| Crystal | Space group | Theory | Shear modulus [GPa] | Young's modulus [GPa] | expt. |
|---|---|---|---|---|---|
| Bi<sub>2</sub>O<sub>3</sub> | P2<sub>1</sub>2<sub>1</sub>2<sub>1</sub>, No. 19 | r²SCAN | 27 | 69 | Bi2O3 (β (tetragonal)): Young's modulus 90 GPa (490 nm film on fused quartz, (021) oriented, nanoindentation) |
| HfTi2C2 | R-3m | r²SCAN | 50 | 136 | - |
| MgBeSiO<sub>4</sub> | Pc, No. 7 | r²SCAN | 65 | 164 | - |
| AlGeSe | P6<sub>3</sub>mc, No. 186 | r2SCAN+rVV10 | 23 | 56 | - |
| Ta<sub>3</sub>Re<sub>2</sub>C<sub>3</sub> | I4/mmm, No. 139 | r²SCAN | 211.9 | 529 | - |
| Mg<sub>3</sub>Be<sub>2</sub>SiON<sub>4</sub> | P3m1, No. 156 | r²SCAN | 177 | 414 | - |
| U2SiO8·2H2O | Fddd | r2SCAN+rVV10 | 31 | 81 | - |
| SnTeS<sub>4</sub> | P2/c, No. 13 | r²SCAN | 13 | 34 | - |